Crystal, Symmetry, Theory, Calculated VBM–CBM gap [eV], measured
Ba3SiO5, I4/mcm, HSE06, 5.0, -
orthorhombic CaTiO3, Pnma, r²SCANh, 3.7, band gap 3.5 eV (powder)
ZnCrP2O7, P-1, HSE06, 4.2, -
Na4AgCl5, I4/m, DD-RSH-CAM with spin-orbit coupling, 6.7, -
lutetium molybdate, Pbcn, PBE0, 6.4, -
Hf2CuN, P6_3/mmc, HSE06, 0.0, -
ScWN2, P-1, G0W0 with spin-orbit coupling, 0.7, -
TeF4, P212121, r²SCAN+D4, 5.0, -
AgHg2GaTe4, I-4, HSE06, 0.5, -
wollastonite (calcium metasilicate), P-1, r2SCAN, 5.6, -
AgMg2GaS4, I-42m, HSE06, 3.3, -
BaSr2Y2Cu2PtO10, Cm, HSE06, 3.5, -
Y4ZrRh5, P4/mmm, r2SCAN, 0.0, -
Ba3SbP, P2_1/c, HSE06, 1.3, -
dicalcium manganate, Cmce, HSE06, 2.8, -
Sr2ZnSi2O7, P-421m, r2SCAN, 4.6, -